compound, space group, system, method, remark, result
wurtzite GaN, P6_3mc, "Cd-Si pair (CdGa–SiGa), charge +1, spin 1/2, about C1 symmetry, nucleus: Ga with 4 N at 1.93 to 1.95 Å, 1.95 Å from the atom with the most spin, the higher in isotropic coupling's size of 2 such", PBEsol on HSE06 geometries, -, ⁶⁹Ga quadrupole coupling constant 9.26 MHz; integrated spin magnetization in the atom's Voronoi volume -0.001 electrons
bare W(110) slab, -, "surface W atom (bonded to 10 W, and to O and C of the adsorbate; level with the adsorbate-free surface's top heavy atom; one of 2 alike) beside reacted COS (split into CO (on W) and S (on W)), adsorbed at an areal density of 0.88/nm²", PBEsol ΔSCF on r2SCAN+rVV10 geometries, "its lab check passed, but had no case like this; other products may be lower", BE(W 4f7/2) relative to the Fermi edge with single-line experimental calibration 31.32 eV; EB(W 4f7/2) − EB(substrate W 4f7/2) -0.07 eV
amorphous Ga-Zn-O with Ga:Zn = 1:2, -, "Ga atom (bonded to 4 O; 2.86 Å from the defect) at an O vacancy holding one H (charge -1; as H on metal; the missing O was bonded to 1 Ga and 2 Zn; nearest metals Zn at 1.5 Å, Ga at 1.6 Å, Zn at 1.9 Å, Ga at 3.2 Å and Zn at 3.2 Å)", r2SCAN, "not checked against measurements; a learned potential made the glass; metals trap two of the electrons, and in HSE06 such forms are almost never as stable as charge +1; without the cell's charged background, about 0.2 eV higher per unit of positive charge; with the core hole its sign may differ", "initial-state Ga 1s core-level shift (CLS) from the mean Ga binding energy in the defect-free film 0.26 eV; Ga 1s binding energy shift without final-state effects, relative to the same atom in the absence of the defect -0.09 eV"
Os, P6_3/mmc, substitutional Cr dopant (CrOs), optB86b-vdW on r2SCAN geometries, not checked against measurements, "dissolution energy of Cr, referenced to bulk Cr -0.24 eV"
polar orthorhombic HfO2, Pca2_1, "Sc-vacancy pair (ScHf–VO), charge +2, spin 1/2, on the O site with 3 Hf at a mean 2.10 Å, about C1 symmetry, nucleus: Sc with 6 O at 2.05 to 2.26 Å, part of the defect, 2.26 Å from the atom with the most spin", HSE06, "not checked against measurements; the electron may be partly the host's own; the sign means little, as η is near 1", CQ(⁴⁵Sc) -32.6 MHz; EFG asymmetry parameter η 0.97
wurtzite AlN, -, "B-N pair (B(Al)–N(i)), charge -1, Cs symmetry, local vibrational mode: the 3rd highest of 3, in a phonon gap", r2SCAN, "its lab check passed, but had no case like this", vibrational frequency in the harmonic approximation 598 cm⁻¹; ν̃_harm (¹⁴N → ¹⁵N at the defect's N) 596 cm⁻¹
bare amorphous InGaZnO4, -, "one impact of a neutral 15 eV Ar atom, normal incidence, impact line 0.86 Å from an O atom 2.0 Å below the top and 1.02 Å from a Zn atom 2.0 Å below the top, slab at 0 K, at peak force on the projectile", r2SCAN+rVV10 on r2SCAN geometries, "not checked against measurements; one trajectory, not a mean; a learned potential made the glass", potential energy relative to the slab at rest and the projectile at infinity 9.04 eV
isolated Ga adatom on graphene, -, -, r2SCAN+rVV10, this method missed its lab check on metal adatoms, atomic adsorption energy with respect to the isolated atom (negative means binding) -0.918 eV
"strontium-doped HfO2, monoclinic P21/c polymorph, 6.25% cation-site substitution, 3.12% of O sites vacant as compensation", -, "coherent with the (001) plane of the polar phase at 0% biaxial strain, in its own most stable orientation, one SQS supercell (Hf30Sr2O62)", LDA, not checked against measurements, energy referenced to the polar Pca21 film -0.1 meV per formula unit
cubic Y2O3, Ia-3, "Al-N pair (AlY–NO), charge +2, spin 1/2, on the Y site with 6 O at a mean 2.28 Å, about C1 symmetry, nucleus: N with 1 O at 1.39 Å, 1 Al at 1.92 Å and 1 Y at 2.39 Å, part of the defect and with the most spin", PBEsol on HSE06 geometries, -, a_iso(¹⁴N) 19.5 MHz; dipolar hyperfine coupling T of ¹⁴N (A∥ = A_iso + 2T) 35.2 MHz; quadrupolar coupling constant CQ for nitrogen-14 -6.13 MHz; integrated spin magnetization in the atom's Voronoi volume 0.703 electrons
amorphous In-Ga-Zn-O (In:Ga:Zn = 4:1:1), -, "O atom (of a hydroxyl; neighbours In at 2.20 Å (which has 6 O), In at 2.21 Å (6 O), In at 2.38 Å (5 O); H at 0.967 Å; 0.97 Å from the defect) at interstitial H (charge +1; as a hydroxyl; nearest metals In at 2.6 Å, In at 2.7 Å, In at 2.7 Å, In at 3.0 Å and In at 3.1 Å), smeared by 1 eV, energy axis anchored to the peak position measured for ZnO", r2SCAN with a full core hole, such values missed their lab check; a learned potential made the glass, "O K-edge XANES onset energy at σ = 0.25 Mb 533.26 eV; absorption-weighted mean photon energy ⟨E⟩ at the O K edge from 528 to 548 eV 538.82 eV; O K-edge NEXAFS peak position (1st of 2) 535.1 eV; E_peak (O K-edge XAS, 2nd of 2 peaks) 537.9 eV"
an O vacancy near the interface of SiO2 on the polar faces of Al0.25Ga0.75N, -, "1.1 Å into the amorphous SiO2 from interface 2, the N face, (000-1), of Al0.25Ga0.75N against SiO2, total charge 0, reaction: Si-Si + H2O → Si-OH + H-Si", HSE06, one path at one site in one model; the bonds that change differ from those named; an end point may not be fully relaxed; the path dips below its end; not checked against measurements, formation energy of the final state from the neutral site and gas-phase H2O 0.10 eV
"a 6-atom Nb cluster on a free monolayer of MoS2, with one top S in 16 missing", -, "lowest form found, unreacted with the surface", PBEsol, the same calculation in r2SCAN+rVV10 missed its lab check; rests on an intact structure that is metastable against reacting with the surface, formation energy per atom relative to the bulk metal 1.74 eV
ZB InP, -, "S-vacancy pair (SP–VIn), charge 0, spin 1, about Cs symmetry, nucleus: In with 4 P at 2.55 to 2.57 Å, 2.55 Å from the atom with the most spin, mean of 2 alike", DD-PBE0 on HSE06 geometries, the ground state is unsure, integrated spin magnetization in the atom's Voronoi volume 0.007 electrons
pristine β-Ga2O3(010), -, "surface Ga atom (bonded to 3 O, and to O of the adsorbate; level with the adsorbate-free surface's top heavy atom; one of 2 alike) beside reacted H2O2 (split into O2 (on Ga) and 2 × H (on O)), adsorbed at an areal density of 0.73/nm²", PBEsol ΔSCF on r2SCAN+rVV10 geometries, "its lab check passed, but had no case like this; the surface is metastable, as it has a lower form; other products may be lower", EB(Ga 2p3/2) − EB(substrate Ga 2p3/2) 0.32 eV
Si(100)-(2×1) surface made up of H–Si–Si–NH2 dimers with all NH2 groups on one side of the row, -, "band of the antisymmetric C-H stretch of CH3 bonded to C (6 modes per cell) at the reacting site after the step N-H* + Hf(NEtMe)4 → N-Hf(NEtMe)3* + HNEtMe, supercell cross-section 1.2 nm²", rev-vdW-DF2, the product may have lower forms, mean bond distance of the stretching bonds 1.103 Å